Calculated properties

RPA, on RPBE's structures gives a (001) slab of La4Ni3Ru (#25) a CO adsorption energy (RPA) of -1.45 eV.

RPA, on RPBE's structures gives a (0001) slab of Ru2Pt (#166) (sites: 2) a CO adsorption energy (RPA) of -0.94 eV.

RPA, on RPBE's structures predicts that a (0001) slab of Zr2PbC MAX phase has a CO adsorption energy (RPA) of -2.36 eV.

RPA, on RPBE's structures predicts that the (0001) surface of Ir2B (P63/mmc) has a CO adsorption energy (RPA) of -1.75 eV.

RPA, on RPBE's structures predicts that a (10-11) slab of β-Ta2N has a CO adsorption energy (RPA) of -3.30 eV.

RPA, on RPBE's structures predicts that the (0001) surface of Hf2TlC (P63/mmc) has a CO adsorption energy (RPA) of -2.38 eV.

RPA, on RPBE's structures predicts that a (101) slab of DyRhH2 (#123) has a CO adsorption energy (RPA) of -1.22 eV.

RPA, on RPBE's structures predicts that a (0001) slab of Y3Pd2Au3 (#189) has a CO adsorption energy (RPA) of -1.79 eV.

RPA, on RPBE's structures gives the (111) surface of ErCoC2 (Amm2) a CO adsorption energy (RPA) of -1.99 eV.

RPA, on RPBE's structures gives the (001) surface of ZrTa5C5 (C2/m) a CO adsorption energy (RPA) of -3.47 eV.

RPA, on RPBE's structures gives a (110) slab of Ta4NbGe3 (#140) a CO adsorption energy (RPA) of -2.76 eV.

RPA, on RPBE's structures gives a (10-10) slab of Hf5NiSb3 (#193) a CO adsorption energy (RPA) of -1.52 eV.